Computed values

- clean Si(100) surface with the p(2×2) buckled-dimer reconstruction, one impact of a neutral 75 eV Ar atom, incidence along the surface normal, lateral distance 1.79 Å to an Si at the top and 0.84 Å to an Si 1.4 Å below the top, slab temperature 0 K, at peak projectile force: PBEsol on r2SCAN geometries (remark: not checked against measurements; one trajectory, not a mean) potential energy (relative to the slab at rest and the projectile far away) 20.32 eV